[r²SCAN] Rb₆Na₂Au₄BiSb₃ (space group Cm, monoclinic): conduction-band effective mass = 0.34 mₑ
[HSE] LuSeO₃F(010) surface (space group P2₁/m, monoclinic), d_slab = 13.8 Å (remark: doubtful: the cells may differ in a second way, such as a distortion that only some of them made, so their differences needn't come from the stated change): electron affinity = 2.17 eV